Calculated properties

According to r²SCAN, rhombohedral Li₂PtAl₂ [R-3m, #166] has a plasma frequency of 6.90 eV, a root mean square (RMS) electron velocity on the Fermi surface of 10.4 ×10⁵ m/s, a ρ0λ product of 10.9 ×10⁻¹⁶ Ω m², a lowest plasma frequency ωp of 5.42 eV, a plasma frequency along the direction where it is highest of 7.52 eV and a resistivity scaling figure of merit ρλ for the best axis of 9.23 ×10⁻¹⁶ Ω m². At the r²SCAN level, Sc8MgZr2 [C2/m] shows a plasma frequency of 1.44 eV, a root mean square (RMS) electron velocity on the Fermi surface of 1.36 ×10⁵ m/s, a ρ0λ product of 35.4 ×10⁻¹⁶ Ω m², a lowest plasma frequency ωp of 1.16 eV, a plasma frequency along the direction where it is highest of 1.84 eV and a resistivity scaling figure of merit ρλ for the best axis of 22.7 ×10⁻¹⁶ Ω m². At the r²SCAN level, tetragonal La₂Pt₄Al₃Si [P-4m2, #115] shows an E_f of -1.2 eV/atom. At the r2SCAN+rVV10 shifted to the HSE06 gap level, monoclinic TiSn(PO₄)₂ [P2₁/m, #11] shows a lowest photon energy with direct absorption coefficient α_dir ≥ 1 μm⁻¹ of 3.09 eV, a calculated E_onset − Eg of 0.07 eV, a lowest photon energy with direct absorption coefficient α_dir ≥ 10 μm⁻¹ of 3.15 eV, an absorption coefficient at 589 nm from direct transitions of 0.00 per μm and an ideal solar conversion efficiency of a 0.5 micron thick PV cell without phonon-assisted absorption of 3.5 %. At the r2SCAN+U level, Ac3Al2VO9 [P-3m1] shows an E_f of -3.5 eV/atom. According to r²SCAN, Ba3CaNp2O9 [C2/m] has an energy separation to the next valence band of the same spin of 0.58 eV. At the r²SCAN level, Zr8Rh [I4/mmm] shows an atomic volume of 22 Å3/atom. According to r2SCAN+rVV10, triclinic CuC₆H₈O₄·2H₂O [P-1, #2] has an elastic tensor component C45 of -12.0 GPa, an elastic tensor component C46 of 7.4 GPa and an elastic tensor component C56 of -6.6 GPa. According to r²SCAN, monoclinic Hf₂Pd₄Au₃ [C2/m, #12] has a CIELAB lightness of 76, a CIELAB a* of 0.00, a colour coordinate b* of -2 and a chroma in the CIE L*a*b* colour space of 2. According to r²SCAN, Ti6Mn5Co [Immm] has an E_f of -0.2 eV/atom. At the r2SCAN+rVV10 level, C16H12O5Zn [P2/c] shows an electron band mass of 3.80 m_e. At the HSE06 level, cubic FrNa₄Hg₃F₁₂ [Im-3, #204] shows a magnitude of the largest Hg magnetic moment within atomic spheres of 0.11 Bohr magnetons.